Si in place of Hf at the 180° domain wall on (010) in polar orthorhombic (Pca21) HfO2, with the tetragonal pattern kept and the polar layers in register, at +1% biaxial strain across the polar axis, charge 0, defect at (0, 0, 0) of the non-polar parent's cell, one defect per 53 Å² of wall, wall moving with oxygen staying in its cation tetrahedron
functional: r2SCAN on r2SCAN+rVV10 geometries
remark: not checked against measurements; the wall slides freely from some places
overall barrier to wall passage through the defect, lower-barrier direction: 1.210 eV
ΔE_barrier for the DW to pass the defect, overall, harder direction: 1.211 eV